{"compound": "AcZn3N3", "space_group": "R-3c", "method": "a calculation of effective masses (r2SCAN on HSE06's structure, without spin-orbit coupling)", "hole effective mass in the lightest direction [m0]": 0.85, "effective hole mass m_h* along the direction of largest mass [m0]": 0.94, "energy separation to the next band at the valence band maximum [eV]": 0.49, "minimum CB to CB+1 separation ΔE_min around the CBM [eV]": 1.70, "minimum splitting between the top two valence bands near the VBM [eV]": 0.31, "mean m* of the heavier charge carrier (r²SCAN) [m0]": 0.90}
{"compound": "GeO3Pb", "space_group": "Pm-3m", "method": "a calculation of effective masses (r2SCAN on HSE06's structure, without spin-orbit coupling)", "hole effective mass in the lightest direction [m0]": 0.61, "effective hole mass m_h* along the direction of largest mass [m0]": 0.61, "energy separation to the next band at the valence band maximum [eV]": 1.50, "minimum CB to CB+1 separation ΔE_min around the CBM [eV]": 5.00, "minimum splitting between the top two valence bands near the VBM [eV]": 1.33}
{"compound": "GaAlN2", "space_group": "Pmn21", "method": "a calculation of effective masses (r2SCAN on HSE06's structure, without spin-orbit coupling)", "hole effective mass in the lightest direction [m0]": 0.37, "effective hole mass m_h* along the direction of largest mass [m0]": 12.1, "energy separation to the next band at the valence band maximum [eV]": 0.58, "minimum CB to CB+1 separation ΔE_min around the CBM [eV]": 0.41, "minimum splitting between the top two valence bands near the VBM [eV]": 0.06}
{"compound": "ClInSe", "space_group": "Pmmn", "method": "a calculation of effective masses (r2SCAN on HSE06+D3's structure, without spin-orbit coupling)", "hole effective mass in the lightest direction [m0]": 0.25, "energy separation to the next band at the valence band maximum [eV]": 1.14, "minimum CB to CB+1 separation ΔE_min around the CBM [eV]": 0.00, "minimum splitting between the top two valence bands near the VBM [eV]": 1.07}
{"compound": "Ba2CdAs2", "space_group": "Cmc21", "method": "a calculation of effective masses (r2SCAN on HSE06's structure, without spin-orbit coupling)", "hole effective mass in the lightest direction [m0]": 0.24, "effective hole mass m_h* along the direction of largest mass [m0]": 1.28, "energy separation to the next band at the valence band maximum [eV]": 0.19, "minimum CB to CB+1 separation ΔE_min around the CBM [eV]": 0.79, "minimum splitting between the top two valence bands near the VBM [eV]": 0.13, "mean m* of the heavier charge carrier (r²SCAN) [m0]": 0.49}
{"compound": "AsCaCu", "space_group": "P63/mmc", "method": "a calculation of effective masses (r2SCAN on HSE06's structure, without spin-orbit coupling)", "hole effective mass in the lightest direction [m0]": 0.14, "effective hole mass m_h* along the direction of largest mass [m0]": 0.80, "energy separation to the next band at the valence band maximum [eV]": 0.00, "minimum CB to CB+1 separation ΔE_min around the CBM [eV]": 0.00, "minimum splitting between the top two valence bands near the VBM [eV]": 0.00, "mean m* of the heavier charge carrier (r²SCAN) [m0]": 0.77}
{"compound": "CdZnGe2O6", "space_group": "R3", "method": "a calculation of effective masses (r2SCAN on HSE06's structure, without spin-orbit coupling)", "hole effective mass in the lightest direction [m0]": 2.49, "effective hole mass m_h* along the direction of largest mass [m0]": 6.12, "energy separation to the next band at the valence band maximum [eV]": 0.20, "minimum CB to CB+1 separation ΔE_min around the CBM [eV]": 3.85, "minimum splitting between the top two valence bands near the VBM [eV]": 0.03}
{"compound": "ordered Sn0.5Si0.5O2", "space_group": "I41/amd", "method": "a calculation of effective masses (r2SCAN on HSE06's structure, without spin-orbit coupling)", "hole effective mass in the lightest direction [m0]": 1.87, "effective hole mass m_h* along the direction of largest mass [m0]": 5.92, "energy separation to the next band at the valence band maximum [eV]": 0.34, "minimum CB to CB+1 separation ΔE_min around the CBM [eV]": 1.94, "minimum splitting between the top two valence bands near the VBM [eV]": 0.26}
{"compound": "NaGe2N3", "space_group": "Cmc21", "method": "a calculation of effective masses (r2SCAN on HSE06's structure, without spin-orbit coupling)", "hole effective mass in the lightest direction [m0]": 1.73, "effective hole mass m_h* along the direction of largest mass [m0]": 6.04, "energy separation to the next band at the valence band maximum [eV]": 0.06, "minimum CB to CB+1 separation ΔE_min around the CBM [eV]": 1.81, "minimum splitting between the top two valence bands near the VBM [eV]": 0.00}
{"compound": "H4Mg2Ni", "space_group": "I-42m", "method": "r2SCAN+rVV10", "hole effective mass in the lightest direction [m0]": 0.31, "effective hole mass m_h* along the direction of largest mass [m0]": 0.72, "valence-band DOS effective mass [m0]": 0.53, "energy separation to the next band at the valence band maximum [eV]": 1.85, "minimum splitting between the top two valence bands near the VBM [eV]": 1.75, "splitting between the spin-up and spin-down valence band maxima [eV]": 0.00}
{"compound": "HgIn2Se4", "space_group": "C2/m", "method": "a calculation of effective masses (r2SCAN on HSE06+D3's structure, without spin-orbit coupling)", "hole effective mass in the lightest direction [m0]": 0.22, "effective hole mass m_h* along the direction of largest mass [m0]": 5.67, "energy separation to the next band at the valence band maximum [eV]": 0.16, "minimum CB to CB+1 separation ΔE_min around the CBM [eV]": 0.68, "minimum splitting between the top two valence bands near the VBM [eV]": 0.01}
{"compound": "InO16Sb4Y3", "space_group": "P2", "method": "a calculation of effective masses (r2SCAN on HSE06's structure, without spin-orbit coupling)", "hole effective mass in the lightest direction [m0]": 3.59, "effective hole mass m_h* along the direction of largest mass [m0]": 7.50, "energy separation to the next band at the valence band maximum [eV]": 0.14, "minimum CB to CB+1 separation ΔE_min around the CBM [eV]": 1.47, "minimum splitting between the top two valence bands near the VBM [eV]": 0.01, "energy of the lowest opposite-spin conduction state above the conduction band minimum [eV]": 0.00}
{"compound": "GaLiO2", "space_group": "I41/amd", "method": "a calculation of effective masses (r2SCAN on HSE06's structure, without spin-orbit coupling)", "hole effective mass in the lightest direction [m0]": 1.34, "effective hole mass m_h* along the direction of largest mass [m0]": 4.34, "energy separation to the next band at the valence band maximum [eV]": 0.03, "minimum CB to CB+1 separation ΔE_min around the CBM [eV]": 2.49, "minimum splitting between the top two valence bands near the VBM [eV]": 0.00}
{"compound": "CaMg3Ni2H8", "space_group": "C2/c", "method": "r2SCAN+rVV10", "hole effective mass in the lightest direction [m0]": 1.04, "effective hole mass m_h* along the direction of largest mass [m0]": 3.71, "valence-band DOS effective mass [m0]": 4.34, "energy separation to the next band at the valence band maximum [eV]": 0.37, "minimum splitting between the top two valence bands near the VBM [eV]": 0.00, "splitting between the spin-up and spin-down valence band maxima [eV]": 0.00}
{"compound": "stannite CdCu2GeSe4", "space_group": "I-42m", "method": "a calculation of effective masses (r2SCAN on HSE06's structure, without spin-orbit coupling)", "hole effective mass in the lightest direction [m0]": 0.69, "effective hole mass m_h* along the direction of largest mass [m0]": 0.77, "energy separation to the next band at the valence band maximum [eV]": 0.00, "minimum CB to CB+1 separation ΔE_min around the CBM [eV]": 1.78, "minimum splitting between the top two valence bands near the VBM [eV]": 0.00, "energy of the lowest opposite-spin conduction state above the conduction band minimum [eV]": 0.00}
{"compound": "CaLi4P2", "space_group": "R-3m", "method": "a calculation of effective masses (r2SCAN on HSE06's structure, without spin-orbit coupling)", "hole effective mass in the lightest direction [m0]": 0.43, "effective hole mass m_h* along the direction of largest mass [m0]": 1.78, "energy separation to the next band at the valence band maximum [eV]": 0.00, "minimum CB to CB+1 separation ΔE_min around the CBM [eV]": 1.11, "minimum splitting between the top two valence bands near the VBM [eV]": 0.00}
{"compound": "GeMgO3", "space_group": "R-3c", "method": "a calculation of effective masses (r2SCAN on HSE06's structure, without spin-orbit coupling)", "hole effective mass in the lightest direction [m0]": 0.87, "effective hole mass m_h* along the direction of largest mass [m0]": 4.87, "energy separation to the next band at the valence band maximum [eV]": 0.16, "minimum CB to CB+1 separation ΔE_min around the CBM [eV]": 3.79, "minimum splitting between the top two valence bands near the VBM [eV]": 0.01}
{"compound": "CaGaN3Si", "space_group": "Cc", "method": "a calculation of effective masses (r2SCAN on HSE06's structure, without spin-orbit coupling)", "hole effective mass in the lightest direction [m0]": 1.49, "effective hole mass m_h* along the direction of largest mass [m0]": 6.34, "energy separation to the next band at the valence band maximum [eV]": 0.18, "minimum CB to CB+1 separation ΔE_min around the CBM [eV]": 0.13, "minimum splitting between the top two valence bands near the VBM [eV]": 0.05}
{"compound": "OTl2", "space_group": "P-3m1", "method": "a calculation of effective masses (r2SCAN on HSE06+D3's structure, without spin-orbit coupling)", "hole effective mass in the lightest direction [m0]": 0.21, "effective hole mass m_h* along the direction of largest mass [m0]": 0.24, "energy separation to the next band at the valence band maximum [eV]": 2.19, "minimum CB to CB+1 separation ΔE_min around the CBM [eV]": 2.82, "minimum splitting between the top two valence bands near the VBM [eV]": 2.01, "mean m* of the heavier charge carrier (r²SCAN) [m0]": 0.23}
{"compound": "MgGa4N4", "space_group": "R-3m", "method": "a calculation of effective masses (r2SCAN on HSE06's structure, without spin-orbit coupling)", "hole effective mass in the lightest direction [m0]": 1.63, "effective hole mass m_h* along the direction of largest mass [m0]": 3.98, "energy separation to the next band at the valence band maximum [eV]": 2.83, "minimum CB to CB+1 separation ΔE_min around the CBM [eV]": 1.43, "minimum splitting between the top two valence bands near the VBM [eV]": 2.54}
{"compound": "BrCdS2Sb", "space_group": "C2/m", "method": "a calculation of effective masses (r2SCAN on HSE06+D3's structure, without spin-orbit coupling)", "hole effective mass in the lightest direction [m0]": 0.72, "effective hole mass m_h* along the direction of largest mass [m0]": 4.17, "energy separation to the next band at the valence band maximum [eV]": 0.41, "minimum CB to CB+1 separation ΔE_min around the CBM [eV]": 0.33, "minimum splitting between the top two valence bands near the VBM [eV]": 0.10}
{"compound": "HHf2NbS6", "space_group": "P63/mmc", "method": "r2SCAN+D4", "hole effective mass in the lightest direction [m0]": 0.33, "energy separation to the next band at the valence band maximum [eV]": 0.00, "average in-plane hole effective mass [m0]": 0.33}
{"compound": "GaO4Sb", "space_group": "P-421m", "method": "a calculation of effective masses (r2SCAN on HSE06's structure, without spin-orbit coupling)", "hole effective mass in the lightest direction [m0]": 1.40, "effective hole mass m_h* along the direction of largest mass [m0]": 2.00, "energy separation to the next band at the valence band maximum [eV]": 0.74, "minimum CB to CB+1 separation ΔE_min around the CBM [eV]": 4.09, "minimum splitting between the top two valence bands near the VBM [eV]": 0.62}
{"compound": "LaInO3", "space_group": "R3c", "method": "a calculation of effective masses (r2SCAN on HSE06's structure, without spin-orbit coupling)", "hole effective mass in the lightest direction [m0]": 3.06, "effective hole mass m_h* along the direction of largest mass [m0]": 3.45, "energy separation to the next band at the valence band maximum [eV]": 0.07, "minimum CB to CB+1 separation ΔE_min around the CBM [eV]": 1.36, "minimum splitting between the top two valence bands near the VBM [eV]": 0.00}